MnYBO5 (P-1)
functional: r2SCAN+U
magnetic moment: 0.00 μB per atom

In4Cs4Si4O15 (P1)
functional: r2SCANh
average volume per atom: 17.1 Å3/atom

Ca2Si (dicalcium silicide) (P-62m)
functional: r2SCAN+rVV10
crystallographic density D_x: 2.18 g/cm³
signed distance to the hull of all other phases (positive above): 41 meV/atom
cohesive energy: 3.60 eV/atom
measured: Ca2Si (Pnma): density 2.12 g/cm³ (X-ray)

InV2Ti(110) surface (Fm-3m)
functional: r2SCAN
specific surface energy: 1.67 J/m^2

c-boron monoarsenide
functional: r2SCAN+rVV10
B_0: 143 GPa
measured: bulk modulus 142 GPa (cubic, single crystal)

SnBaSb2S6 (P21/m)
functional: r2SCAN
crystallographic density D_x: 4.43 g/cm³
signed distance to the hull of all other phases (positive above): 114 meV/atom
cohesive energy: 3.54 eV/atom

Pt4CoLi3 (I4/mmm)
functional: r2SCAN
B_0: 135 GPa

GeSb2Se7 (P-1)
functional: r2SCAN+rVV10
formation energy per atom: -0.19 eV/atom

Mn4Si3 (P-31m)
functional: r2SCAN
largest atomic magnetic moment: 2.89 μ_B
spontaneous magnetization: 1.41 T
magnitude of the spin polarisation of the Fermi-level density of states: 40 %
magnetic energy difference ΔE = E_other − E_FM (lowest-energy other order): 63 meV per magnetic atom

CoFeO3 (R-3)
functional: r2SCAN
magnetic moment: 0.00 μB per atom

Nb5N4 (I4/mmm)
functional: r2SCAN
theoretical band gap: 0.00 eV
measured: NbN0.8 (alloy, tetragonal, I4/mmm): band gap 0 eV (a metal, no gap)

AlGaNi3 (C2/m)
functional: r2SCAN
average volume per atom: 11.5 Å3/atom

TaZrInN4 (Pnma)
functional: r2SCAN
formation energy per atom: -0.94 eV/atom

NiSi2Sb (P21/m)
functional: r2SCAN+rVV10
magnetic moment: 0.00 μB per atom

RhAl2Se5 (Pbam)
functional: r2SCAN+rVV10
magnetic moment: 0.00 μB per atom

AgMn3AsTe2(203) surface (P4/nmm)
functional: r2SCAN+rVV10
specific surface energy: 0.77 J/m^2

C14 HfFe2 (P63/mmc)
functional: r2SCAN
average volume per atom: 14.5 Å3/atom

KFeO2 (potassium monoferrite) (Pna21)
functional: r2SCAN+U
crystallographic density D_x: 3.28 g/cm³
signed distance to the hull of all other phases (positive above): 6 meV/atom

V4MgO5 (I4/m)
functional: HSE06
average volume per atom: 9.8 Å3/atom

AlC (R-3m)
functional: r2SCAN+rVV10
average volume per atom: 11.5 Å3/atom

Al2ZnSi2 (P2/c)
functional: r2SCAN
formation energy per atom: 0.04 eV/atom

Os2Fe2Hg3BaO12 (Pn-3)
functional: HSE06
theoretical band gap: 1.78 eV

SnCo (R-3m)
functional: r2SCAN
crystallographic density D_x: 7.29 g/cm³
signed distance to the hull of all other phases (positive above): 185 meV/atom
cohesive energy: 3.81 eV/atom
N(E_F): 0.53 per eV per atom

Ga2GeSi2Te3 (R3m)
functional: optB86b-vdW
crystallographic density D_x: 4.92 g/cm³
signed distance to the hull of all other phases (positive above): 46 meV/atom

Ga4ZnAs4S (R3m)
functional: HSE06
average volume per atom: 22.5 Å3/atom

Cu2AgP2 (P-1)
functional: r2SCAN+rVV10
average volume per atom: 15.3 Å3/atom

PdFe4Mn3(133) surface (Fmmm)
functional: r2SCAN
specific surface energy: 1.83 J/m^2

Fe2IrPd (R-3m)
functional: r2SCAN
magnetic moment: 0.00 μB per atom

CuIn2 (Pnma), no spin
functional: r2SCAN
formation energy per atom: 0.05 eV/atom

MgSb2SiTe6 (P3), NSP calculation
functional: r2SCAN+rVV10
formation energy per atom: -0.27 eV/atom

UMn2HgO6 (R3)
functional: r2SCAN+U+rVV10
largest atomic magnetic moment: 4.13 μ_B
spontaneous magnetization: 0.00 T
magnetic energy difference ΔE = E_other − E_FM (lowest-energy other order): -23 meV per magnetic atom

Bi2SiS5 (P-1)
functional: r2SCAN+rVV10
average volume per atom: 26.4 Å3/atom